First-principles data

We ran r2SCAN on HfSSe in P6₃mc, No. 186 and found that its orientationally averaged effective hole mass (harmonic average) is 0.337 mₑ.

When C4H4I2HgN2 in C2/c (on the lattice of C4H4Br2HgN2) is calculated with GLLB-SC, the orientationally averaged effective hole mass (harmonic average) is 0.459 mₑ.